r²SCAN+rVV10 run on (101)-oriented α-cristobalite SiO2 with a single-silanol surface concentration of 4.9 × 10¹⁴ cm⁻², C atom (in C2H7AlN; bonded to 3 H and C) of the adsorbed product of the step O-AlEt2* + NH3 → O-AlEt(NH2)* + C2H6 (earlier: AlEt3 monomer binds at O-H and loses Et as C2H6), at a coverage of 0.61/nm² (remark: the product may have lower forms) finished: internuclear distance of the carbon-hydrogen bond = 1.09 angstrom, length of the C–C bond = 1.54 angstrom, vertical position with respect to the top non-H surface atom prior to adsorption = 1.8 angstrom